Computed values

α-cristobalite SiO2(101) with 4.9 Si-H per nm², reaction MoOCl4 → MoOCl4* (with its Mo=O added across a bond of the surface's Si, which opens), 1.63 nm² cell
functional: r²SCAN+rVV10
QTAIM charge of the reacting Si atom at the transition state: 3.24 e
QTAIM charge of the reacting Mo atom at the transition state: 2.47 e